| crystal | system | method | remark | result |
|---|---|---|---|---|
| amorphous SiO2 with 4.1 OH per nm² | band of the Si-O stretch of OH bonded to Si (mixed with the motion of the slab's own bonds; the lower in wavenumber of 2 such; 4 modes per cell) at the reacting site before the step O-H* + SiMe2(NMe2)2 → O-SiMe(NMe2)2* + CH4, 1.5 nm² cell | rev-vdW-DF2 | one small patch, and a learned potential made the glass | mean bond length ⟨r⟩ of the stretching bonds 1.635 angstrom |
| Si(111):H with one H on every atop site | band of the N-C stretch of CH2 bonded to C and N (mixed with the N-C stretch of CH3 bonded to N; 3 modes per cell) at the reacting site after the step Si-H* + Hf(NEtMe)4 → Si-Hf(NEtMe)3* + HNEtMe, 1.2 nm² cell | rev-vdW-DF2 | the product may have lower forms | mean bond length ⟨r⟩ of the stretching bonds 1.460 angstrom |
| β-phase Si3N4 (0001) surface with areal densities of 6.0 NH2/nm² and 6.0 NH/nm² | band of the symmetric Si-N stretch of NH bonded to two Si (mixed with the motion of the slab's own bonds; one mode per cell) at the reacting site after the step N-H* + SiCl4 → N-SiCl3* + HCl, 1.5 nm² cell | r2SCAN+rVV10 | the product may have lower forms | mean bond length ⟨r⟩ of the stretching bonds 1.725 angstrom; longitudinal Cartesian force constant between the bonded atoms 18.5 eV/Å² |
| clean Ru(0001) | band of the Ru-O stretch of O bonded to C and Ru (2 modes per cell) at the reacting site after the step W(CO)6 → W(CO)5* + CO*, 1.0 nm² cell | PBEsol | the product may have lower forms | mean bond length ⟨r⟩ of the stretching bonds 2.154 angstrom |
| a-InGaZnO4 (6.9 OH/nm²) | band of the O-H stretch of OH bonded to two Zn (one mode per cell) at the reacting site before the step O-H* + SiH3(NiPr2) → O-SiH3* + HNiPr2, 1.2 nm² cell | rev-vdW-DF2 | one small patch, and a learned potential made the glass | mean bond length ⟨r⟩ of the stretching bonds 0.982 angstrom |
| hydroxylated (-111) face of monoclinic-phase HfO2 with singly coordinated OH at 2.3 nm⁻² and bridging OH at 2.3 nm⁻² | band of the antisymmetric Hf-O stretch of O bonded to three Hf and Mo (mixed with the Hf-O stretch of O bonded to Hf and Mo; Mo-O stretch of O bonded to three Hf and Mo; one mode per cell) at the reacting site before the step O-MoO2Cl* + H2O → O-MoO2(OH)* + HCl (earlier: MoO2Cl2 binds at O-H and loses Cl as HCl), 1.3 nm² cell | r2SCAN+rVV10 | - | mean bond length ⟨r⟩ of the stretching bonds 2.172 angstrom; longitudinal Cartesian force constant between the bonded atoms 3.6 eV/Å² |
| clean Ir(111) | band of the symmetric C-H stretch of CH3 bonded to Ir (one mode per cell) at the reacting site after the step GaMe3 → GaMe2* + Me*, 1.0 nm² cell | PBEsol | the product may have lower forms | mean bond length ⟨r⟩ of the stretching bonds 1.103 angstrom |
| hydroxylated monoclinic ZrO2(-111), with 4.5 bridging OH per nm² | band of the O-H stretch of hydrogen-bonded OH bonded to two Zr (one mode per cell) at the reacting site before the step O-HfCl3* + H2O → O-HfCl2(OH)* + HCl (earlier: HfCl4 binds at O-H and loses Cl as HCl), 1.3 nm² cell | rev-vdW-DF2 | - | mean bond length ⟨r⟩ of the stretching bonds 0.981 angstrom |